Computed values

Compound	Space group	Method	Result
Ba$_4$Ag$_2$O	I4/mmm	r²SCAN	imaginary part of the interband dielectric function at 0.5 eV 29; imaginary part of the interband dielectric function at 0.75 eV 36; imaginary part of the interband dielectric function at 1 eV 22; imaginary part of the interband dielectric function at 1.25 eV 8.9; imaginary part of the interband dielectric function at 1.5 eV 5.9; imaginary part of the interband dielectric function at 2 eV 4.6
AgSn2	I4/mcm	r²SCAN	imaginary part of the interband dielectric function at 3 eV 12; imaginary part of the interband dielectric function at 5 eV 3.0
Sc2Ru3Si4	C2/c	r²SCAN	imaginary part of the interband dielectric function at 3 eV 18; imaginary part of the interband dielectric function at 5 eV 10
Sc$_4$RhPd$_2$Zn	R$\bar{3}$m	r²SCAN	imaginary part of the interband dielectric function at 3 eV 6.9; imaginary part of the interband dielectric function at 5 eV 11
BaNi$_2$Ge$_2$	Cmcm	r²SCAN	imaginary part of the interband dielectric function at 0.5 eV 21; imaginary part of the interband dielectric function at 0.75 eV 20; imaginary part of the interband dielectric function at 1 eV 20; imaginary part of the interband dielectric function at 1.25 eV 27; imaginary part of the interband dielectric function at 1.5 eV 27; imaginary part of the interband dielectric function at 2 eV 11
NiPd4Ag	P4/mmm	r²SCAN	imaginary part of the interband dielectric function at 0.5 eV 88; imaginary part of the interband dielectric function at 0.75 eV 57; imaginary part of the interband dielectric function at 1 eV 43; imaginary part of the interband dielectric function at 1.25 eV 30; imaginary part of the interband dielectric function at 1.5 eV 25; imaginary part of the interband dielectric function at 2 eV 16
La$_5$Cu$_2$Au$_3$Al$_{15}$	I4mm	r²SCAN	imaginary part of the interband dielectric function at 3 eV 16; imaginary part of the interband dielectric function at 5 eV 8.6
HfZrBiP	P$\bar{3}$m1	r²SCAN	imaginary part of the interband dielectric function at 3 eV 17; imaginary part of the interband dielectric function at 5 eV 9.0
BaAgIn$_2$	R3m	r²SCAN	imaginary part of the interband dielectric function at 0.5 eV 18; imaginary part of the interband dielectric function at 0.75 eV 24; imaginary part of the interband dielectric function at 1 eV 20; imaginary part of the interband dielectric function at 1.25 eV 22; imaginary part of the interband dielectric function at 1.5 eV 20; imaginary part of the interband dielectric function at 2 eV 11
LaMgPt$_2$Ge$_2$	P$\bar{3}$m1	r²SCAN	imaginary part of the interband dielectric function at 3 eV 9.2; imaginary part of the interband dielectric function at 5 eV 9.1
Ti$_3$Cu$_2$	I4/mmm	r²SCAN	imaginary part of the interband dielectric function at 3 eV 15; imaginary part of the interband dielectric function at 5 eV 8.6
CaRh$_2$Bi$_2$	P2$_1$/m	r²SCAN	imaginary part of the interband dielectric function at 0.5 eV 69; imaginary part of the interband dielectric function at 0.75 eV 51; imaginary part of the interband dielectric function at 1 eV 34; imaginary part of the interband dielectric function at 1.25 eV 24; imaginary part of the interband dielectric function at 1.5 eV 18; imaginary part of the interband dielectric function at 2 eV 13
LuMn$_2$Ge$_2$	I4/mmm	r²SCAN	imaginary part of the interband dielectric function at 3 eV 14; imaginary part of the interband dielectric function at 5 eV 9.4
TiTa$_3$Ru$_4$	Pmmm	r²SCAN	imaginary part of the interband dielectric function at 3 eV 30; imaginary part of the interband dielectric function at 5 eV 16
Y3Ir2Zn9	Immm	r²SCAN	imaginary part of the interband dielectric function at 0.5 eV 96; imaginary part of the interband dielectric function at 0.75 eV 54; imaginary part of the interband dielectric function at 1 eV 41; imaginary part of the interband dielectric function at 1.25 eV 34; imaginary part of the interband dielectric function at 1.5 eV 27; imaginary part of the interband dielectric function at 2 eV 15
HfNbGa$_6$	P4/mmm	r²SCAN	imaginary part of the interband dielectric function at 0.5 eV 29; imaginary part of the interband dielectric function at 0.75 eV 24; imaginary part of the interband dielectric function at 1 eV 20; imaginary part of the interband dielectric function at 1.25 eV 20; imaginary part of the interband dielectric function at 1.5 eV 22; imaginary part of the interband dielectric function at 2 eV 23
TmCoGe2	Cmcm	r²SCAN	imaginary part of the interband dielectric function at 0.5 eV 41; imaginary part of the interband dielectric function at 0.75 eV 28; imaginary part of the interband dielectric function at 1 eV 19; imaginary part of the interband dielectric function at 1.25 eV 16; imaginary part of the interband dielectric function at 1.5 eV 16; imaginary part of the interband dielectric function at 2 eV 11
LiAm$_2$O$_3$	Immm	r²SCAN	imaginary part of the interband dielectric function at 3 eV 1.5; imaginary part of the interband dielectric function at 5 eV 2.5
TiPH	P$\bar{6}$m2	r²SCAN	imaginary part of the interband dielectric function at 0.5 eV 16; imaginary part of the interband dielectric function at 0.75 eV 16; imaginary part of the interband dielectric function at 1 eV 18; imaginary part of the interband dielectric function at 1.25 eV 21; imaginary part of the interband dielectric function at 1.5 eV 26; imaginary part of the interband dielectric function at 2 eV 29
Ag$_3$AuZn$_4$	I4/mmm	r²SCAN	imaginary part of the interband dielectric function at 0.5 eV 40; imaginary part of the interband dielectric function at 0.75 eV 10; imaginary part of the interband dielectric function at 1 eV 4.3; imaginary part of the interband dielectric function at 1.25 eV 2.3; imaginary part of the interband dielectric function at 1.5 eV 1.6; imaginary part of the interband dielectric function at 2 eV 8.0
NbVW$_6$	Cmmm	r²SCAN	imaginary part of the interband dielectric function at 3 eV 20; imaginary part of the interband dielectric function at 5 eV 23
Fe$_2$CoAl	Pmmm	r²SCAN	imaginary part of the interband dielectric function at 3 eV 15; imaginary part of the interband dielectric function at 5 eV 6.3
CaMgInSn	Pmmm	r²SCAN	imaginary part of the interband dielectric function at 3 eV 8.8; imaginary part of the interband dielectric function at 5 eV 5.6
CaLa$_3$N$_4$	Pm$\bar{3}$m	r²SCAN	imaginary part of the interband dielectric function at 0.5 eV 2.6; imaginary part of the interband dielectric function at 0.75 eV 1.2; imaginary part of the interband dielectric function at 1 eV 1.6; imaginary part of the interband dielectric function at 1.25 eV 1.7; imaginary part of the interband dielectric function at 1.5 eV 2.6; imaginary part of the interband dielectric function at 2 eV 3.7
CsCl-type OsAl	-	r²SCAN	imaginary part of the interband dielectric function at 3 eV 5.4; imaginary part of the interband dielectric function at 5 eV 11
YScPd$_2$Al$_4$	Amm2	r²SCAN	imaginary part of the interband dielectric function at 3 eV 10; imaginary part of the interband dielectric function at 5 eV 9.8
Ag6Zn2Ga3	R-3m	r²SCAN	imaginary part of the interband dielectric function at 0.5 eV 119; imaginary part of the interband dielectric function at 0.75 eV 77; imaginary part of the interband dielectric function at 1 eV 51; imaginary part of the interband dielectric function at 1.25 eV 33; imaginary part of the interband dielectric function at 1.5 eV 17; imaginary part of the interband dielectric function at 2 eV 11
Ni$_2$RhPtGe$_2$	P4mm	r²SCAN	imaginary part of the interband dielectric function at 3 eV 17; imaginary part of the interband dielectric function at 5 eV 9.1
In$_6$Al$_7$	R$\bar{3}$m	r²SCAN	imaginary part of the interband dielectric function at 0.5 eV 305; imaginary part of the interband dielectric function at 0.75 eV 147; imaginary part of the interband dielectric function at 1 eV 70; imaginary part of the interband dielectric function at 1.25 eV 43; imaginary part of the interband dielectric function at 1.5 eV 26; imaginary part of the interband dielectric function at 2 eV 12
Co3Al4	R-3m	r²SCAN	imaginary part of the interband dielectric function at 3 eV 7.5; imaginary part of the interband dielectric function at 5 eV 11
La8Cu2Au	C2/m	r²SCAN	imaginary part of the interband dielectric function at 3 eV 7.7; imaginary part of the interband dielectric function at 5 eV 4.8
Y2Rh2Si3	Cmcm	r²SCAN	imaginary part of the interband dielectric function at 3 eV 13; imaginary part of the interband dielectric function at 5 eV 9.8